ZrTiPd2Cu2Al2 (P-4m2) was studied in HSE06, where its calculated band-gap energy equals 0.00 eV. Within r2SCAN, CaGeTe2 (C2/m) is found to have a calculated band-gap energy of 1.79 eV. Within HSE06, SnCdCu$_{2}$Te$_{2}$S$_{2}$ (Fmm2, no. 42) is found to have a calculated band-gap energy of 0.56 eV. Zn3Y2Mn (P4/mmm) was studied in HISS, where its calculated band-gap energy equals 0.00 eV. Sr2NF (R-3m) was studied in GLLB-SC, where its calculated band-gap energy equals 3.96 eV. Within DD-RSH-CAM, Rb2Li2MgZnSe4 (C222) is found to have a calculated band-gap energy of 4.06 eV. Ag$_{2}$CaSeTe (P3m1, no. 156) (same cell size and shape as SrAg$_{2}$SeTe) was studied in HSE06, where its calculated band-gap energy equals 1.13 eV. WAl$_{2}$O$_{6}$ (P$\bar{3}$1m, no. 162) (-1.2% isotropic strain within the (0001) plane) was studied in PBEsol, where its calculated band-gap energy equals 2.55 eV. Within DD-RSH-CAM, Cd$_{2}$PbRb$_{2}$Se$_{4}$ (C2/m, no. 12) (+1% uniaxial strain parallel to [010]) is found to have a calculated band-gap energy of 2.41 eV. Within RS-DDH, SnKS$_{3}$ (P$\bar{1}$, no. 2) is found to have a calculated band-gap energy of 2.93 eV. Within r2SCAN, Ni$_{2}$RuFeY$_{4}$ (I4/mmm, no. 139) (-2.25% isotropic strain within the (110) plane) is found to have a calculated band-gap energy of 0.00 eV. HfS (hafnium monosulfide) (P6$_{3}$/mmc, no. 194) was studied in LDA, where its calculated band-gap energy equals 0.00 eV.